Task: estimate the rev-vdW-DF2 result for SiCl4 adsorbed on Si-terminated tetragonal MoSi2(112) precovered with 16.9 Si per nm² (1.24 nm² cell) (remark: this method missed its lab check on clean surfaces; the surface itself rearranges; the layer rearranges into a lower form than its reference; the layer has a lower arrangement that the search missed).
Answer: adsorption energy (negative if bound) -0.46 eV and change in adsorption energy from the clean surface (positive if weaker) -0.05 eV

Q: What does harmonic transition-state theory on r²SCAN+rVV10//rev-vdW-DF2 give for ZrF4* + AlI2* → AlFI2* + ZrF3* on the Al-terminated (110) surface of D0₂₃ ZrAl3 (remark: the same calculation in rev-vdW-DF2 missed its lab check on barriers)?
A: The log10 of the forward rate constant in s⁻¹ (200 °C, per site at unit coverages) is 3.9, the log10 of the forward rate constant in s⁻¹ (300 °C, per site at unit coverages) is 5.6, the log10 of the forward rate constant in s⁻¹ (400 °C, per site at unit coverages) is 6.8 and the log10 of the backward rate constant in s⁻¹ (300 °C, per site at unit coverages) is 9.7.

Task: estimate the HSE06 on r²SCAN geometries result for a hydroxyl's H at interstitial H (charge -1; with two electrons trapped on metals) in non-crystalline InGaZnO4 formed by cooling at 3 kelvin per picosecond (remark: such values missed their lab check, which had only other elements; a learned potential made the glass; some sites may ionize in a larger cell; some sites aren't minima in HSE06; most sites include a lasting rearrangement of the glass; most sites are probably less stable than at charge +1).
Answer: size of the quadrupole coupling C_Q of ²H (mean over the 4 sites where its O is bonded to 1 In and 1 Zn) 0.278 MHz

Q: What does r²SCAN give for Zn on Si's site in 4H-SiC (P63mc) (on the hexagonal site of Si, net spin 3 μB at charge +1 and 2 μB at charge 0) (remark: the spin is unsure; one charge would lose its carrier to a band; such values missed their lab check)?
A: The relaxation energy (charge +1, from the geometry of charge 0) is 0.20 eV, the Huang Rhys factor (charge +1, from the geometry of charge 0) is 3.5, the effective phonon energy (charge +1, along the +1/0 configuration coordinate) is 41 meV, the relaxation energy (charge 0, from the geometry of charge +1) is 0.23 eV, the Huang Rhys factor (charge 0, from the geometry of charge +1) is 3.6 and the effective phonon energy (charge 0, along the +1/0 configuration coordinate) is 50 meV.

Task: estimate the ωB97X-D3(BJ) result for gaseous AsH(NEt2)2 (name: bis(diethylamino)arsine).
Answer: Hirshfeld charge on the As atom 0.24 e, Hirshfeld charge on the lone H on the central As -0.03 e and Hirshfeld charge on each diethylamido ligand -0.11 e

Task: estimate the PBEsol (partly with r²SCAN force constants) + T-matrix and Boltzmann transport result for Bi incorporated on the In sublattice (Bi(In)) in bixbyite In2O3 (C2-symmetric In site, charge +2, no free-carrier scattering, 1e20 defects/cm³) (remark: the same calculation in r2SCAN missed its lab check on dopants that give free carriers; the defect's scattering is probably a little low).
Answer: lattice thermal conductivity at 300 K (free paths limited by boundaries to 20 nm) 3.37 W/(m K), lattice thermal conductivity at 300 K (free paths limited by boundaries to 100 nm) 5.55 W/(m K) and lattice thermal conductivity at 300 K (free paths limited by boundaries to 1000 nm) 9.28 W/(m K)

Q: What does transition-state theory on HSE06-D3(BJ)//r²SCAN+rVV10 with a CCSD(T) cluster correction give for the reaction O-H* + O-AlMe(OiPr)* → (O)2Al(OiPr)* + CH4 (later ligand exchange; following O-H* + AlMe2(OiPr) → O-AlMe(OiPr)* + CH4; the grafted Al is bonded to one O and one OH of the surface) on low-cristobalite SiO2(101) carrying 4.9 single (Q³) SiOH groups per 100 Å² (1.63 nm² cell) (remark: r2SCAN+rVV10 missed its lab check on barriers)?
A: The log10 of the rate constant of crossing the barrier in s⁻¹ (100 °C) is 0.9, the log10 of the rate constant of crossing the barrier in s⁻¹ (200 °C) is 3.4, the log10 of the rate constant of crossing the barrier in s⁻¹ (300 °C) is 5.0 and the log10 of the rate constant of crossing the barrier in s⁻¹ (400 °C) is 6.1.

Task: estimate the r²SCAN molecular dynamics result for a recoil event initiated on the oxygen sublattice of Si2N2O (sinoite structure, axes c < b < a, bonded to 2 Si, 200-atom cell at 0 K, kicked about 3° off [010], 74° from pointing at a bonded neighbour, on a line that passes 1.6 Å from the Si atom 0.4 Å ahead, one trajectory after a recoil of 18.8 eV).
Answer: potential energy over the perfect crystal's (at 2.99 fs) 0.63 eV, potential energy over the perfect crystal's (at 3.74 fs) 0.95 eV, potential energy over the perfect crystal's (at 6 fs) 2.30 eV, potential energy over the perfect crystal's (at 8.33 fs) 4.39 eV, potential energy over the perfect crystal's (at 12.53 fs) 8.36 eV and potential energy over the perfect crystal's (at 18.79 fs) 10.80 eV

Task: estimate the rev-vdW-DF2 result for SiHI2* → SiI2* + H* on Si/Ti-terminated Ti5Si3(0001) (remark: not checked against measurements; the program warned about an electronic state).
Answer: reaction energy (each species adsorbed separately) -0.93 eV

Task: estimate the HSE06 result for O on N's site with added H near the interface of Si3N4 on the polar faces of GaN (1.4 Å into the GaN from interface 1, the Ga face, (0001), of GaN against Si3N4) (remark: one site in one model; its depth differs with its charge; this method missed its lab check).
Answer: transition level above valence band of GaN (+2/0) 2.69 eV

Task: estimate the HSE06 result for an O vacancy in amorphous Ga-Zn oxide (Ga:Zn = 1:1) (mean over 3 sites with 3 Ga around the O site) (remark: a learned potential made the glass; not checked against measurements; the RPA puts such levels lower in energy).
Answer: transition level below conduction band (+2/0) 0.19 eV and transition level below conduction band (+2/0, after any downhill hop at each charge) 0.07 eV

Task: estimate the r²SCAN on HSE06 geometries result for a Mg–O defect pair (Mg(Si)–O(i)) in beta-Si3N4 (charge -1, spin 1/2, about Cs symmetry, nucleus: N with 1 O at 1.34 Å, 2 Si at 1.79 Å and 1 Mg at 2.22 Å, 1.34 Å from the atom with the most spin) (remark: in a test radical the isotropic part was over 25% off the all-electron value).
Answer: isotropic ¹⁴N hyperfine coupling a 19.0 MHz and axial ¹⁴N hyperfine coupling b (A∥ = a + 2b) 14.1 MHz

Task: estimate the B3LYP-D4/C-PCM result for the reaction of HCl with Ga(OH)F(H2O)–OGa(OH)2(H2O) (model compound for Ga2O3) that cleaves the Ga–O linkage in aqueous solution (3 further explicit waters, etchant at 1 mol/L, its parts already together, a path on which the metal first binds the new group) (remark: this method missed its lab check; the metal has fewer neighbors than in many solids, so may react far more easily than its film; the metal may hold too few waters; ωB97M-V's barriers on metals are below measured ones; forms with a further bridge, which can be much lower, were left out).
Answer: Gibbs energy rise at 25 °C (between the two points that set ωB97M-V's barrier) 49.4 kJ/mol

Q: What does HSE06 on r²SCAN+rVV10 geometries give for a two-layer SnSSe on PtSe2 heterostructure in the AbC AcB stacking, with Se-Sn-S sequence from the bottom in the top layer (sites lettered from the bottom, anions in capitals, strained to a common lattice) (remark: not checked against measurements)?
A: The valence band maximum relative to the vacuum above (at 0.33 of the way from Γ to K) is -6.281 eV, the share of the valence band maximum on layer 1 from the bottom is 88 %, the share of the valence band maximum on layer 2 from the bottom is 12 %, the conduction band minimum relative to the vacuum above (at M) is -5.194 eV, the share of the conduction band minimum on layer 1 from the bottom is 3 % and the share of the conduction band minimum on layer 2 from the bottom is 97 %.

Task: estimate the r²SCAN result for a S–Sn defect pair (S(O)–Sn(Hf)) in monoclinic HfO2 (charge -2, on the O site with 3 Hf at 2.04 to 2.14 Å, atom: S with 4 Hf at 2.38 to 3.13 Å, 1 Sn at 2.65 Å and 8 O at 2.65 to 3.04 Å, part of the defect).
Answer: Bader charge of S (ground state) -1.14 e

Task: estimate the LAK on r²SCAN geometries result for an O atom (bonded to 1 In and 2 Ga; 3.05 Å from the defect) at an O vacancy holding two H (charge 0; as two H on metals; the missing O was bonded to 2 Ga; nearest metals Ga at 1.7 Å, Ga at 1.9 Å, Ga at 2.6 Å, In at 3.4 Å and In at 3.5 Å) in amorphous In-Ga-O with In:Ga = 1:2 (remark: such values missed their lab check; a learned potential made the glass; includes a lasting rearrangement of the glass).
Answer: quadrupole coupling C_Q of ¹⁷O 4.73 MHz